Calculated properties

Compound & Case & Method & Remark & Result \\
\hline
amorphous gallium zinc oxide with an atomic Ga:Zn ratio of 5:1 & O atom (bonded to 3 Ga and 1 Zn; 3.19 Å from the defect) at interstitial H (charge -1; as H on metal; nearest metals Ga at 1.6 Å, Ga at 2.3 Å, Ga at 2.6 Å, Ga at 3.0 Å and Ga at 3.2 Å) & HSE06 on r2SCAN geometries & such values missed their lab check; a learned potential made the glass; usually not the lowest form at this charge & C_Q(¹⁷O) -1.90 MHz \\
amorphous gallium zinc oxide with an atomic Ga:Zn ratio of 1:1 & O atom (bonded to 2 Ga and 2 Zn at 1.90 to 2.14 Å), no defects, quench #7 & HSE06 on r2SCAN geometries & such values missed their lab check; a learned potential made the glass & C_Q(¹⁷O) 2.73 MHz \\
amorphous In-Ga-Zn oxide (In:Ga:Zn = 2:3:1) & O atom (bonded to 2 In and 1 Ga; 3.09 Å from the defect) at an O vacancy (charge +2; the missing O was bonded to 2 In and 2 Ga; nearest metals Ga at 2.4 Å, In at 2.5 Å, Ga at 2.6 Å, In at 2.9 Å and In at 3.6 Å) & DFT (r2SCAN) & such values missed their lab check; a learned potential made the glass & C_Q(¹⁷O) 4.52 MHz; EFG asymmetry parameter η 0.66 \\
amorphous In-Ga-Zn oxide (In:Ga:Zn = 1:4:1) & O atom (bonded to 1 In and 2 Ga at 1.81 to 2.09 Å), defect-free, quenched sample 5 & DFT (r2SCAN) & such values missed their lab check; a learned potential made the glass & C_Q(¹⁷O) 5.17 MHz; EFG asymmetry parameter η 0.12 \\